A Cl atom (in ClH2Si; bonded to Si) of reacted SiH2Cl2 (split into ClH2Si (on N) and Cl (on Si)) on clean β-Si3N4(10-10) surface (coverage = 0.76/nm2) was studied in PBEsol ΔSCF on r2SCAN+rVV10 geometries (remark: its lab check passed, but had no case like this; other products may be lower), where its Cl 2p3/2 core ionization energy (relative to the vacuum level of the surface with no adsorbate, calibrated using one experimental peak) equals 205.40 eV.
A Cl atom (in Cl2H2NV; bonded to V; one of 2 alike) of the adsorbed product of the step O-VCl3* + NH3 → O-VCl2(NH2)* + HCl (earlier: VCl4 binds at O-H and loses Cl as HCl) on α-cristobalite SiO2(101) with 4.9 single silanols per nm² (coverage 0.61 per nm²) was studied in r2SCAN ΔSCF on r2SCAN+rVV10 geometries (remark: its lab check passed, but had no case like this; the product may have lower forms), where its Cl 2p3/2 core ionization energy (relative to the vacuum level of the surface with no adsorbate, calibrated using one experimental peak) equals 204.89 eV.
A Cl atom (bonded to Hf of the surface) of reacted PCl3 (split into Cl2P (on Hf and O) and Cl (on Hf)) on hydroxylated m-HfO2(-111) slab with 2.3 singly coordinated and 2.3 bridge-bonded OH groups per nm² of surface (coverage = 0.76/nm2) was studied in HSE06 ΔSCF on r2SCAN+rVV10 geometries (remark: its lab check passed, but had no case like this; other products may be lower), where its Cl 2p3/2 core ionization energy (relative to the vacuum level of the surface with no adsorbate, calibrated using one experimental peak) equals 202.76 eV.
A Cl atom (bonded to 3 Ir of the surface; one of 2 alike) of the adsorbed product of the step WCl4* → WCl3* + Cl* (earlier: WCl5 dissociates at its bond to Cl) on pristine Ir(111) (coverage = 0.98/nm2) was studied in RPBE ΔSCF on r2SCAN+rVV10 geometries (remark: its lab check passed, but had no case like this; the product may have lower forms), where its Cl 2p3/2 binding energy (referenced to the Fermi level, calibrated to one measured line) equals 198.68 eV.
Within PBEsol ΔSCF on r2SCAN+rVV10 geometries, a Cl atom (bonded to Al of the surface) of intact adsorbed SiH3Cl on bare α-Al2O3(0001) (coverage 0.73 per nm²) (remark: its lab check passed, but had no case like this; partly dissociated, with a bond stretched by over 18%; at best metastable, as a reacted form is lower; a bond of the surface opens) is found to have a Cl 2p3/2 core ionization energy (relative to the vacuum level of the surface with no adsorbate, calibrated using one experimental peak) of 204.46 eV.
A Cl atom (bonded to B; accepting 2 H bonds from O; one of 3 alike) of intact adsorbed BCl3 on AlN(0001), with OH on three in four of the top Al atoms and H2O on the rest (coverage 1.00 per nm²) was studied in PBEsol ΔSCF on r2SCAN+rVV10 geometries (remark: its lab check passed, but had no case like this; the slab has an unscreened polarization field; the surface is metastable, as it has a lower form; the slab's own field lowers the top's lines by roughly 0.55 eV against the substrate's; a bond of the surface opens), where its Cl 2p3/2 core ionization energy (relative to the vacuum level of the surface with no adsorbate, calibrated using one experimental peak) equals 203.90 eV.
A Cl atom (bonded to Al; one of 3 alike) of intact adsorbed AlCl3 on Si0.5Ge0.5(100) with all dimers as OH–Si–Ge–H, alternating in orientation along the row (coverage = 0.82/nm2) was studied in PBEsol ΔSCF on r2SCAN+rVV10 geometries (remark: its lab check passed, but had no case like this; one random arrangement of the alloy), where its Cl 2p3/2 core ionization energy (relative to the vacuum level of the surface with no adsorbate, calibrated using one experimental peak) equals 203.82 eV.